First-principles data

Crystal & Symmetry & Case & Functional & Remark & Theoretical band gap [eV] & expt. \\
\hline
Pd$_3$HfSe$_5$ & No. 146 & - & DFT (r2SCAN) & - & 0.00 & - \\
MnTa$_2$O$_6$ & No. 12 & lattice fixed to that of MnV$_2$O$_6$ & GW (G0W0 from r²SCAN) & - & 3.16 & - \\
4H-SiC & - & - & DD-RSH-CAM & - & 3.36 & band gap 3.23 eV (4H, 300 K) \\
Ag$_5$Pd & No. 189 & - & HSEsol & - & 0.00 & - \\
Nb$_5$Ta$_2$ & No. 166 & - & HISS & - & 0.00 & - \\
SiGe & No. 186 & under biaxial strain of +0.5% in the (10$\bar{1}$0) plane & revTPSS & - & 0.41 & Si0.5Ge0.5 (alloy, amorphous): optical gap 1.43 eV (film, hydrogenated a-Si,Ge:H, about 50 at.% Ge, magnetron sputtered, Tauc plot) \\
hexagonal close-packed Ti & - & -0.8% [1$\bar{1}$00] uniaxial strain & hybrid DFT (HSE06) & - & 0.00 & unstrained Ti (P63/mmc): band gap 0 eV (a metal, no gap) \\
layered perovskite Rb$_2$MgF$_4$ & - & +3% uniaxial deformation along [100], cell otherwise fixed & DD-PBE0 & doubtful: the differences between the cells may be largely numerical noise or rounding & 11.83 & - \\